DFT results

Calculations on TaRuAs [F-43m] (+1.5% biaxial strain in the (111) plane) with B3PW91 yield a calculated band gap of 1.56 eV.

With HSE06, we obtain for ZnGa2STe2Se [P1] a calculated band gap of 1.76 eV.

With LDA, we obtain for rhombohedral O8 Pb1 Rb2 Se2 [R-3m] a calculated smallest direct gap of 3.712 eV.

Calculations on monoclinic Ba3 Cl2 I1 P3 Sr3 [Cm] with HSE12 yield a calculated smallest direct gap of 2.439 eV.